First-principles data

At the DFT-r2SCAN level, the vanadium germanide V10Ge7 [P-31m] shows a magnetisation of 0.083 T and a spin polarisation at Fermi level of -3 %.

According to DFT-r2SCAN, Yb3InC [Pm-3m] has a magnetisation of 0.21 T and a spin polarisation at Fermi level of -74 %.

At the DFT-r2SCAN level, intermetallic Ba3RhIn [Pm] shows a magnetisation of 0.019 T and a spin polarisation at Fermi level of 8 %.

At the DFT-r2SCAN level, intermetallic CoNi3 [Pmmn] shows a magnetisation of 1.14 T and a spin polarisation at Fermi level of -73 %. Measurements on Co0.25Ni0.75 (alloy, Fm-3m) find a saturation moment per atom of 0.89 μB.

At the r²SCAN+U level, TlU(PO4)2 [P-3m1] shows a magnetisation of 0.055 T.

According to DFT-r2SCAN, Ba8Pd2In3 [C2/m] has a magnetisation of 0.018 T and a spin polarisation at Fermi level of -5 %.

According to DFT-r2SCAN, intermetallic Fe3Rh4In [P4/mmm] has a magnetisation of 1.38 T and a spin polarisation at Fermi level of -63 %.

At the DFT-r2SCAN level, intermetallic Mn2RhPd9 [P4/mmm] shows a magnetisation of 0.82 T and a spin polarisation at Fermi level of -55 %.

According to DFT-r2SCAN, the strontium platinum americium oxide Sr2PtAmO6 [P21/c] has a magnetisation of 0.42 T.

According to DFT-r2SCAN, intermetallic Mn5Ru3 [Pmmm] has a magnetisation of 1.13 T and a spin polarisation at Fermi level of 70 %.

At the DFT-r2SCAN level, Ba3SrIrO6 [R-3c] shows a magnetisation of 0.063 T.

According to DFT-r2SCAN, intermetallic Ba4AuZn2 [Cmcm] has a magnetisation of 0.008 T and a spin polarisation at Fermi level of -3 %.